Computed values

| Compound | System | Functional | Remark | Length of the new Zr-O bond in the product [Å] |
|---|---|---|---|---|
| hydroxylated monoclinic HfO$_2$ (-111) with terminal and bridging OH densities of 2.3 and 2.3 nm⁻² respectively | reaction O-H* + ZrI4 → O-ZrI3* + HI (first ligand exchange), calculated in a cell of 1.31 square nanometers | r2SCAN+rVV10 | other bonds change too | 1.97 |